First-principles data

With r²SCAN+rVV10, we obtain for a surface Rh atom (bonded to 9 Rh, and to Cl and Mo of the adsorbate; 0.1 Å above the adsorbate-free surface's top heavy atom) beside intact adsorbed MoO2Cl2 on pristine Rh(111) (adsorption density 1.01 nm⁻²) (remark: at best metastable, as a reacted form is lower) a d<sub>min</sub>(Rh–Rh) of 2.67 Å, a longest Rh–Rh bond length of 2.77 Å, an interatomic distance of the Rh-Cl bond (substrate to adsorbate) of 2.37 Å and an interatomic distance of the Rh-Mo bond (substrate to adsorbate) of 2.63 Å.